| crystal | symmetry | system | theory | remark | net spin moment of the cell [μB] | largest spin moment on one atom [μB] |
|---|---|---|---|---|---|---|
| monoclinic In7P5Sb2 | Cm | Fe_In defect (site 6 of 7), on 1 of 21 sublattice sites | GGA-PBEsol | doubtful: the moment doesn't fit the electron count, so bands are partly filled on this k-mesh | 4.333 | 3.005 |
| tetragonal actinium oxybromide (AcOBr) | P4/nmm | Se_Br defect, x_Se = 6.25% | GGA-PBEsol | - | 1 | 0.567 |
| tetragonal Hf2TiSiO8 | I-4m2 | In_Si defect, on 1 of 4 sublattice sites | GGA-PBEsol | - | 0.952 | 0.090 |
| hexagonal delafossite ScCuO2 | - | W_Sc defect, x_W = 12.5% | r²SCAN | - | 3.001 | 2.159 |